## VNb5 (C2/m), (100) surface, 4.8 Å film
r2SCAN+SOC results
density of states within about 0.2 eV of the Fermi energy: 0.722 states/eV per atom

## Al7Ag3 (C2/m), (110) surface, 8.7 Å film
vdW-DF-C09 results
density of states within about 0.2 eV of the Fermi energy: 0.312 states/eV per atom

## RhCa2N2 (I4/mmm), (001) surface, 18.4 Å film
LDA results
density of states within about 0.2 eV of the Fermi energy: 0.732 states/eV per atom

## NiPt3Fe4 (P4/mmm), (110) surface, 5.6 Å film
r²SCAN results
density of states within about 0.2 eV of the Fermi energy: 0.871 states/eV per atom
spin polarization near the Fermi level: -58.02 %
maximum spin magnetic moment on a single atom: 3.451 μ_B

## MnMgGe, (100) thin film, about 8 Å thick, with In for the outermost Mg
LDA results
density of states within about 0.2 eV of the Fermi energy: 0.702 states/eV per atom
spin polarization near the Fermi level: -5.44 %
maximum spin magnetic moment on a single atom: 2.610 μ_B

## Zr5YN6 (C2/m), (010) surface, 9.7 Å film
LDA results
density of states within about 0.2 eV of the Fermi energy: 0.350 states/eV per atom

## Cu2SrSi2 (I4/mmm), (100) surface, 6.2 Å film
r²SCAN results
remark: doubtful
density of states within about 0.2 eV of the Fermi energy: 0.428 states/eV per atom

## FeNi3 (P4/nmm)
BLYP results
density of states within about 0.2 eV of the Fermi energy: 1.229 states/eV per atom
spin polarization near the Fermi level: -69.23 %
maximum spin magnetic moment on a single atom: 2.523 μ_B
lab value: FeNi3 (Cu3Au type, Pm-3m): ordered moment = 2.97 μB (for Fe, ordered, neutron diffraction)

## NiPdHf (I4mm), (110) surface, 4.6 Å film
mBEEF results
density of states within about 0.2 eV of the Fermi energy: 0.646 states/eV per atom

## Zn2Ag2MgSr (P-3m1), (11-20) surface, 6.8 Å film
GGA-PBEsol results
remark: doubtful
density of states within about 0.2 eV of the Fermi energy: 0.579 states/eV per atom

## Zn2Ca3Si4 (C2/m), (010) surface, 6.1 Å film
r²SCAN results
remark: doubtful: the cell's symmetry or starting geometry may have kept it from a lower structure
density of states within about 0.2 eV of the Fermi energy: 0.377 states/eV per atom

## AlRhFeHf, (110) thin film, about 9 Å thick, with In for the outermost Al
r²SCAN results
density of states within about 0.2 eV of the Fermi energy: 0.400 states/eV per atom
spin polarization near the Fermi level: -17.51 %
maximum spin magnetic moment on a single atom: 2.199 μ_B

## 2H-VSe2 (P6_3/mmc)
LDA (VWN) results
density of states within about 0.2 eV of the Fermi energy: 0.583 states/eV per atom
spin polarization near the Fermi level: -40.87 %
maximum spin magnetic moment on a single atom: 0.777 μ_B

## ScSi (Pnma), (001) surface, 5.3 Å film
WC results
density of states within about 0.2 eV of the Fermi energy: 1.196 states/eV per atom

## Mn3Co, (0001) film, about 8 Å thick, with Ni for the outermost Co
GGA-PBEsol results
density of states within about 0.2 eV of the Fermi energy: 1.143 states/eV per atom

## Y2Cu6Al (P-3m1)
r2SCAN+SOC results
density of states within about 0.2 eV of the Fermi energy: 0.456 states/eV per atom

## Ti2Pd3Ag (P4/mmm), (101) surface, 11.0 Å film
GGA-PBEsol results
density of states within about 0.2 eV of the Fermi energy: 1.093 states/eV per atom

## CrWNb2C2 (P4mm)
HISS results
density of states within about 0.2 eV of the Fermi energy: 0.434 states/eV per atom

## Rh4NiZn (C2/m), (100) surface, 13.0 Å film
MS-B86bl results
density of states within about 0.2 eV of the Fermi energy: 1.431 states/eV per atom

## Sc2Pd2Sn (P4/mbm), (100) surface, 7.5 Å film
r2SCAN+SOC results
density of states within about 0.2 eV of the Fermi energy: 0.508 states/eV per atom

## RuCoCu2 (P4/mmm), (110) surface, 8.8 Å film
HSE results
density of states within about 0.2 eV of the Fermi energy: 0.373 states/eV per atom
spin polarization near the Fermi level: -9.42 %
maximum spin magnetic moment on a single atom: 2.236 μ_B

## Zn3Pd (I4/mmm), (100) surface, 9.2 Å film
optB88-vdW results
density of states within about 0.2 eV of the Fermi energy: 0.308 states/eV per atom

## ordered Hf0.5Zr0.5Sb0.5As0.5 (P-3m1)
vdW-DF3-opt1 results
density of states within about 0.2 eV of the Fermi energy: 0.272 states/eV per atom

## RuV3 (Cmcm)
HSE03 results
density of states within about 0.2 eV of the Fermi energy: 0.435 states/eV per atom